Crystal  System  Functional  Length of the new Ga-Si bond in the product [Å]  Length of the new C-Si bond in the product [Å]
H/Si(110) surface, H-covered everywhere but the reaction site  reaction Ga(CH3)3(g) → Ga(CH3)2* + CH3* (dissociative adsorption) at two bonded surface atoms (bare Si and bare Si), 1.25 nm² cell  r²SCAN+rVV10  2.42  1.89